According to r2SCAN, the (010) surface of AlSiO2N [Cc] has a surface formation energy of 1.8 J/m2.
At the r2SCAN+rVV10 level, Hf3Ti2BeSb3 [P6_3/mcm] (no spin) shows a mean atomic volume of 18 Å³/atom.
According to G₀W₀@r2SCAN, Cu4S5 [R3m] (start: r²SCAN) has an excited-electron lifetime at 2 eV from one-shot GW of 8.9 fs, a hot-electron inelastic mean free path at 2 eV calculated with G0W0 of 2.4 nm, a G0W0 hole lifetime at 2 eV of 2.7 fs, an inelastic scattering length of holes at 2 eV in the G0W0 approximation of 0.4 nm and a hot-electron inelastic mean free path at 5 eV calculated with G0W0 of 1.2 nm.
At the r2SCAN with the gap of HSE06, with independent particles level, TiFeIrAl [F-43m] shows a 365 nm k value of the film of 2.60 and an index of refraction of the film at 365 nm of 4.93.